First-principles data

We ran r2SCAN on CuNi2Sc2 (#71) and found that its nearest neighbours (Ni–Ni) is 2.34 Å, its nearest neighbours (Ni–Cu) is 2.43 Å and its nearest neighbours (Sc–Ni) is 2.60 Å. When SnInCoLa2 (#123) is calculated with r2SCAN, the nearest neighbours (Co–In) is 2.48 Å, the nearest neighbours (La–Co) is 2.61 Å and the nearest neighbours (La–Sn) is 3.60 Å. When Ir3CoLa8 (#166) is calculated with r2SCAN+rVV10, the nearest neighbours (La–Co) is 2.80 Å and the nearest neighbours (La–Ir) is 2.85 Å. When MnIn2SnBr6 (P21/c) is calculated with r2SCAN+U+rVV10, the nearest neighbours (Mn–Br) is 2.69 Å, the nearest neighbours (Sn–Br) is 2.95 Å and the nearest neighbours (In–Br) is 3.21 Å. When PtY2Si3 (#44) is calculated with r2SCAN, the nearest neighbours (Pt–Si) is 2.33 Å, the nearest neighbours (Si–Si) is 2.33 Å and the nearest neighbours (Y–Si) is 3.07 Å. We ran r2SCAN on Ni2Ba2As2N (#12) and found that its nearest neighbours (Ni–N) is 1.79 Å, its nearest neighbours (Ni–As) is 2.38 Å and its nearest neighbours (Ba–N) is 2.82 Å. We ran r2SCAN+rVV10 on TiAg2Cs2Te4 (#21) and found that its nearest neighbours (Ti–Te) is 2.64 Å, its nearest neighbours (Ag–Te) is 2.78 Å and its nearest neighbours (Cs–Te) is 3.83 Å. We ran r2SCAN on CoFeGe4 (#140) and found that its nearest neighbours (Co–Ge) is 2.50 Å and its nearest neighbours (Fe–Ge) is 2.57 Å.